| Formula | Symmetry | Case | Method | Remark | Surface formation energy [J m⁻²] |
|---|---|---|---|---|---|
| Li2Sr2Mg15(10-11) surface | R-3m, #166 | - | DFT (r2SCAN) | - | 0.7 |
| ordered Mg0.5Cd0.5Te0.5S0.5(11-20) surface | P3m1, #156 | - | r2SCAN+rVV10 | - | 0.3 |
| MoNi8(110) surface | I4/mmm, #139 | non-spin-polarized | DFT (PBEsol) | - | 2.5 |
| Mg3Ga2Se6 | R3 | (11-20) surface | r2SCAN+rVV10 | - | 0.5 |
| NbCoB2(110) surface | Pnma, #62 | - | DFT (r2SCAN) | - | 3.1 |
| vanadium dioxide(010) surface | C2, #5 | - | DFT (r2SCAN) | - | 0.8 |
| NaSi | C2/c | (201) surface | r2SCAN+rVV10 | - | 0.4 |
| ordered Hg0.5Cd0.5Te0.5Se0.5(01-18) surface | R3m, #160 | - | r2SCAN+rVV10 | - | 0.3 |
| LiBaYTe3(001) surface | Cmcm, #63 | - | DFT (r2SCAN) | - | 0.4 |
| Cs5Bi2 | Ibam | (121) surface | DFT (r2SCAN) | - | 0.1 |
| ordered ZnTe0.5S0.5(103) surface | I-42d, #122 | - | DFT (r2SCAN) | - | 0.5 |
| Bi3TiNbO9 | P21 | (001) surface | r2SCAN+rVV10 | - | 1.0 |
| CsAuTe | Pmma | (001) surface | r2SCAN+rVV10 | - | 0.2 |
| ScCr(BO3)2(10-14) surface | R-3, #148 | - | DFT (r2SCAN) | - | 1.1 |
| KDySe4(110) surface | P4/nbm, #125 | - | r2SCAN+rVV10 | - | 0.5 |
| molybdenum triiodide(11-20) surface | P63/mcm, #193 | - | r2SCAN+U+rVV10 | perhaps lowered by a distortion | 0.1 |
| geikielite (magnesium metatitanate) | - | (10-14) slab | r2SCAN+U | - | 1.2 |
| Ba4In2Te2Se5(110) surface | P4/mbm, #127 | - | r2SCAN+rVV10 | - | 0.6 |
| TlP | F-43m | (331) surface | DFT (r2SCAN) | - | 0.4 |
| La3BiTe2(001) surface | Cmmm, #65 | - | DFT (r2SCAN) | - | 0.5 |
| Ca3Fe3SbSi2O14(21-31) surface | P321, #150 | - | r2SCAN+U+rVV10 | may be polar | 1.4 |
| KInAl2Te4(100) surface | I422, #97 | - | DFT (r2SCAN) | - | 0.2 |
| Li2Er2B2SeO10(010) surface | P21/c, #14 | - | DFT (r2SCAN) | - | 1.0 |
| Bi2ScS4Br(102) surface | P21/m, #11 | - | r2SCAN+rVV10 | perhaps lowered by a distortion | 0.2 |
| ErUPt6 | P4/mmm | (113) surface | r2SCAN+rVV10 | - | 2.2 |
| Zn2WO4(010) surface | Imm2, #44 | - | DFT (r2SCAN) | perhaps lowered by a distortion | 1.4 |
| ordered ZnSnAs0.5P1.5(010) surface | C2, #5 | - | DFT (r2SCAN) | - | 0.9 |
| Y5Pb3(10-10) surface | P63/mcm, #193 | - | DFT (r2SCAN) | - | 1.1 |
| CsCl-type GdAl(111) surface | Pm-3m, #221 | - | DFT (r2SCAN) | - | 1.3 |
| Sr3Ni4In4 | I-43m | (310) surface, no spin | DFT (r2SCAN) | - | 0.9 |
| LiCa3Ga3(001) surface | C2/m, #12 | - | DFT (PBEsol) | - | 0.7 |
| Ca2In2O5(110) surface | Pnma, #62 | - | DFT (r2SCAN) | - | 1.4 |